DFT results

formula & space group & theory & electronic permittivity by r2SCAN \\
\hline
cesium magnesium chloride (CsMgCl$_{3}$) & P6$_{3}$/mmc & r2SCAN & 2.68 \\
Na$_{4}$O$_{12}$Si$_{3}$Sn$_{2}$ & R-3c & r2SCAN & 2.75 \\